DFT results

Within r2SCAN meta-GGA, CaScB12 [P4/mmm] is found to have an absolute value of eQV_zz/h at the scandium nucleus of 0.243 MHz and a Sc NQR frequency ν_NQR (highest line) of 0.052 MHz.